Simulation summary

| Compound | Symmetry | Functional | Remark | Result |
|---|---|---|---|---|
| TiV2S3Se3 | P3m1, No. 156 | SCAN | - | mean density of states in a window of roughly ±0.2 eV centred on E_F 0.397 states/eV per atom; near-E_F spin polarization 71.24 %; maximum spin magnetic moment on a single atom 1.311 μB |
| CdAl5 | P-1, No. 2 | DFT-HSE06 | doubtful: the cells may differ in a second way, such as a distortion that only some of them made, so their differences needn't come from the stated change | mean density of states in a window of roughly ±0.2 eV centred on E_F 0.326 states/eV per atom |